Calculated properties

reaction MoCp(CO)2(NO)* → MoCp(CO)(NO)* + CO* on Mo(110) precovered with 11.4 O per nm², surface cell area 1.75 nm² by rev-vdW-DF2 (remark: the layer has a lower arrangement that the search missed; the barrier may be too high, as the path starts above the reactants' lowest state; the layer rearranges into a higher form than its reference, and a lower one may exist) => transition-state Mo–C bond length for the bond being broken 2.67 angstrom, absolute value of the transition-state imaginary frequency, frozen slab 248 cm^-1, q_ads(TS), net Bader charge -1.59 e, zero-point energy correction to the forward activation energy -0.01 eV